According to r²SCAN-D4//ωB97X-D3(BJ), an intermediate of the gas-phase insertion TiCl4 + GeH2 → Ti(GeH2Cl)Cl3 (singlet, with both the old and the new bonds, off the path) (remark: not checked against measurements) has an enthalpy at 298 K with respect to the infinitely separated reactants of -102.7 kJ/mol. At the binary-encounter-Bethe (BEB) theory on G0W0 levels//ωB97X-D3(BJ) level, gaseous AsOI (name: iodooxoarsenic) (remark: not checked against measurements) shows a total electron impact ionisation cross-section at 12 eV of 0.857 Å², a total electron impact ionisation cross-section at 15 eV of 2.52 Å², a total electron impact ionisation cross-section at 20 eV of 5.00 Å², a total electron impact ionisation cross-section at 30 eV of 8.11 Å², a total electron impact ionisation cross-section at 50 eV of 10.2 Å² and a total electron impact ionisation cross-section at 70 eV of 10.4 Å².